First-principles data

Task: estimate the LAK on r²SCAN geometries result for an O atom (bonded to 2 In and 1 Zn; 3.70 Å from the defect) at interstitial H (charge -1; as a hydroxyl; nearest metals Ga at 2.4 Å, Zn at 2.6 Å, In at 2.8 Å, Zn at 3.3 Å and Zn at 3.4 Å) in underdense amorphous InGaZnO4 of density 4.75 g/cm³ (remark: such values missed their lab check; a learned potential made the glass; metals trap two of the electrons, and in HSE06 such forms are almost never as stable as charge +1; includes a lasting rearrangement of the glass).
Answer: ¹⁷O QCC (C_Q) 2.46 MHz